diamond (carbon), N_C-N_C, charge +1, spin 1/2, about D3d symmetry, nucleus: C with 4 C at 1.53 to 1.54 Å, 2.37 Å from the atom with the most spin, mean of 6 alike / r2SCAN on HSE06 geometries (remark: in a test radical the isotropic part was over 25% off the all-electron value) / A_iso(¹³C): 13.9 MHz / b(¹³C) (where A∥ = a + 2b): 2.31 MHz
4H-silicon carbide, Ir_Si, 4H polytype, charge 0, spin 1/2, on the hexagonal site of Si, about Cs symmetry, nucleus: C with 4 Si at 1.88 to 1.89 Å, 4.76 Å from the atom with the most spin, mean of 2 alike / DD-PBE0 on HSE06 geometries / A_iso(¹³C): 18.9 MHz / b(¹³C) (where A∥ = a + 2b): 1.61 MHz / net unpaired spin inside the atomic Voronoi polyhedron: 0.018 electrons